[r2SCAN with half a core hole] low-density amorphous InGaZnO4 (5.53 g/cm³), O atom (neighbours Ga at 1.85 Å (which has 4 O), Zn at 1.92 Å (4 O), In at 2.14 Å (5 O), Zn at 2.42 Å (3 O); 2.54 Å from the defect) at an O vacancy (charge 0; the missing O was bonded to 1 Ga and 2 Zn; nearest metals Zn at 1.7 Å, Ga at 1.9 Å, Zn at 2.5 Å, Zn at 3.3 Å and Ga at 3.8 Å) (remark: such values missed their lab check; a learned potential made the glass; it may ionize in a larger cell): shift of the onset of the O K-edge absorption (relative to the same atom without the defect) = -0.19 eV, shift of the centroid of the O K-edge absorption (relative to the same atom without the defect) = -0.14 eV